Crystal & Space group & Case & Functional & Remark & Zr-B bond length (most elongated bond of this type) under a shear strain of 24.5% [Å] & Zr-B bond length (most elongated bond of this type) under a shear strain of 28% [Å] & Zr-B bond length (most elongated bond of this type) under a shear strain of 31.5% [Å] & Zr-B bond length (most elongated bond of this type) under a shear strain of 35% [Å] \\
\hline
ZrB₂ & P6/mmm, #191 & AlB₂ prototype, fully relaxed shear in the (11-20)[0001] slip system & r²SCAN & past the first instability in r2SCAN & 2.891 & 2.950 & 3.012 & 3.075 \\